First-principles data

Within LDA on r2SCAN+rVV10 geometries, a free-standing (100) film of 6 cation layers cut from polar orthorhombic (Pca21) HfO2 (polar axis c, 1×2 cell, bare, doped with 2 Gd for Hf and 1 O vacancy per 51 Å² cell, dopants in the second cation layer) (remark: not checked against measurements) is found to have a dopant solution energy (bixbyite Gd2O3 consumed, monoclinic HfO2 formed) of 0.338 eV per Gd and a vacuum-level offset of the doped film minus that of the undoped film (dopant-side face relative to the opposite face) of -0.50 eV.
Within r2SCAN+rVV10//rev-vdW-DF2, the surface reaction CpAl(CH3CH(CH2)CH3)2(ads) → CpAl(CH3CH(CH2)CH3)(ads) + CH3CH(CH2)CH3(ads) on Al/Sc-terminated Al3Sc(111) (remark: the same calculation in rev-vdW-DF2 missed its lab check) is found to have a forward activation barrier from the adsorbed reactant of 0.60 eV and a transition-state energy referenced to the vapour-phase reactant of -0.99 eV.
Carbon substituting for oxygen (CO) in α-alumina (space group R-3c, No. 167) (charge +2, C1 symmetry, local vibrational mode: the only one) was studied in DFT-r2SCAN (remark: its lab check passed, but had no case like this; may lie within the host's longitudinal optical band), where its harmonic wavenumber equals 910 cm⁻¹ and its harmonic wavenumber ν̃ with the defect's carbon-12 atom replaced by carbon-13 equals 889 cm⁻¹.
(2,4-dimethylpentadienyl)(ethylcyclopentadienyl)ruthenium adsorbed on bare TiN(100) (coverage 0.86 per nm², intact) was studied in rev-vdW-DF2 (remark: the same calculation in r2SCAN+rVV10 missed its lab check), where its E_ads (negative for stable adsorption) equals -0.86 eV.
an isolated slab with 6 metal-atom layers built from bulk P42/nmc HfO2 in the (110) orientation (indices based on a 3.6 × 3.6 × 5.2 Å unit cell, +3% in-plane biaxial strain, no adsorbates, symmetry imposed) was studied in LDA on r2SCAN+rVV10 geometries (remark: not checked against measurements), where its ΔE_bulk of the parent crystal at the same strain vs. the strain-free m-phase (P21/c) equals 238.9 meV per cation.
A Zn atom (bonded to 3 O; to 4 O without the defect; 1.76 Å from the defect) at an O vacancy (charge +2; the missing O was bonded to 1 In and 3 Zn; nearest metals Zn at 1.8 Å, Zn at 2.7 Å, In at 3.1 Å, Zn at 3.5 Å and Ga at 3.6 Å) in amorphous oxide with a metal composition of In:Ga:Zn = 2:1:2 was studied in HSE06 on r2SCAN geometries (remark: such values missed their lab check; a learned potential made the glass; includes a lasting rearrangement of the glass), where its C_Q(⁶⁷Zn) equals 32.1 MHz.
the gas-phase dissociation Y(OMe)3⁻ → Y(OMe)2 + OCH3⁻ was studied in ωB97M-V//ωB97X-D3(BJ) (remark: not checked against measurements), where its energy of dissociation at 0 K equals 3.61 eV.
The reaction O-H* + Hf(MeCp)2Me2 → O-Hf(MeCp)2Me* + CH4 (Hf(MeCp)2Me2 = dimethylbis(methylcyclopentadienyl)hafnium) at a full inhibitor layer of acetic acid (bound by AcOH + OH* → C2H3O2* + H2O; 3.4 per nm²), less one molecule per cell, on amorphous SiO2 film surface with an areal OH density of 4.1/nm² (supercell area 1.45 nm², p_gas = 10 Pa) was studied in transition-state theory on optB88-vdW//r2SCAN+rVV10 (remark: not checked against measurements; one patch of a glass that a learned potential made; the separated products may be too high; the slab has a lower form; with estimated vibrations), where its Arrhenius activation energy for desorption of the gaseous product at 250 °C equals 0.20 eV and its log10 k in s⁻¹ for the product desorption step at 250 °C equals 11.0.